First-principles data

## HfSiO4 (P-421m)
evGW@r2SCAN results
theoretical direct band gap: 5.813 eV